LiAg3I4 (I-42m), Li_Ag^{0} (site 1 of 2), pure-element reservoirs, 32-atom supercell
functional: optB88-vdW
remark: doubtful: it includes the strain energy of another functional's geometry
formation energy: -2.21 eV

ZnYInGeN4 (C2)
functional: DFT-HSE06
E_onset (α = 10 μm⁻¹): 3.185 eV
reflectivity at 589 nm: 18.29 %
refractive index at 589 nm: 2.494
optical extinction coefficient at a wavelength of 589 nm: 0.000
refractive index at 193 nm: 2.729
optical extinction coefficient at a wavelength of 193 nm: 1.451